Simulation summary

Y2Ag3Cd3 in No. 160 by r2SCAN+rVV10 → ρ_calc 8.33 g/cm³, formation energy with respect to competing phases 1 meV atom⁻¹, E_coh per atom 3.08 eV per atom, DOS at EF 0.49 per eV per atom
Ti3TaN2 in No. 63 by DFT-r2SCAN → ρ_calc 7.76 g/cm³, formation energy with respect to competing phases 64 meV atom⁻¹, E_coh per atom 6.60 eV per atom, DOS at EF 0.40 per eV per atom
Cu3PS4 in Pmn21 by r2SCAN+rVV10 → ρ_calc 4.29 g/cm³, formation energy with respect to competing phases -69 meV atom⁻¹, E_coh per atom 3.90 eV per atom
NaCl-type ThN by DFT-r2SCAN → ρ_calc 11.83 g/cm³, formation energy with respect to competing phases -95 meV atom⁻¹, E_coh per atom 7.08 eV per atom, DOS at EF 0.51 per eV per atom; vs experimental value: density = 11.9 g/cm³, cohesive energy = 1426 kJ/mol (heats of formation)